Calculated properties

DFT-r2SCAN predicts that thallium mercury rhodium fluoride (TlHgRhF6) (#149) has a calculated lowest direct energy gap with spin–orbit effects of 2.01 eV.